Calculated properties

PBEsol run on CuCo3NiTa (R3m) finished: energy of mixing from TaNiCu4 and TaNiCo4 in the F-43m structure = 34.53 meV/atom, Poisson's ratio (Hill average) = 0.307, longitudinal speed of sound in a polycrystal = 5.723 km/s, transverse speed of sound in a polycrystal = 3.020 km/s, elastic Debye temperature = 443.6 K